DFT results

r²SCAN+rVV10 run on Mn₂CaP₂ (P3̄m1) finished: magnetization M = 0.00 μB/atom
r²SCAN run on PtIr₅Sc₂ (P4/mmm) finished: magnetization M = 0.00 μB/atom
r²SCAN run on Zn₃Sr₄F₁₄ (P6̄2m) finished: magnetization M = 0.00 μB/atom
r²SCAN+U+rVV10 run on NaCrPO4 (P-1) finished: magnetization M = 0.00 μB/atom
r²SCAN run on Zr9Be8Si4Te3 (P-62m) finished: magnetization M = 0.00 μB/atom
HSE run on HgSrS₂ (R3̄m) finished: magnetization M = 0.00 μB/atom
r²SCAN run on Au₄Mn (I4/m) finished: magnetization M = 0.87 μB/atom; vs lab value: saturation moment per atom = 0.83 μB (Ni4Mo type, 0 K, ordered state)
r²SCAN run on Cs₂SrO₄ (Fddd) finished: magnetization M = 0.00 μB/atom